Crystal  Symmetry  System  Theory  a [Å]  c-axis length [Å]  Density ρ [g cm⁻³]  Mean nearest-neighbour (NN) spacing [Å]  min. Ti–1NN distance [Å]  Maximum first-shell Ti–neighbour separation r_max [Å]
WTiCP  R3m  +1.2% biaxial strain in the (10-10) plane  PBEsol  3.123  17.78  9.019  2.212  2.092  2.109